G0W0 with spin-orbit coupling gives AlCsO2 (#227) a computed band-gap energy of 7.44 eV. r2SCAN predicts that Be2O6ScTa (#148) has a computed band-gap energy of 4.33 eV.